First-principles data

When the Hf_Al defect in wurtzite AlN in #186 (charge 0, spin 1/2, about Cs symmetry, nucleus: Al with 4 N at 1.87 to 1.90 Å, 5.27 Å from the atom with the most spin) is calculated with HSE06, the ²⁷Al CQ is 2.19 MHz, the η is 0.10, the site spin magnetisation (Voronoi-cell integration) is 0.007 electrons, the integrated s spin density inside the atomic PAW sphere is 0.002 electrons, the atomic p spin population ρp (PAW sphere) is 0.002 electrons and the atomic d spin population ρd (PAW sphere) is 0.001 electrons. We ran DD-PBE0 on HSE06 geometries on the Wᵢ defect in corundum (Al₂O₃) (charge +2, spin 1, about S6 symmetry, nucleus: Al with 6 O at 1.82 to 2.00 Å, 3.71 Å from the atom with the most spin, mean of 6 alike) and found that its ²⁷Al CQ is -3.17 MHz and its site spin magnetisation (Voronoi-cell integration) is 0.003 electrons.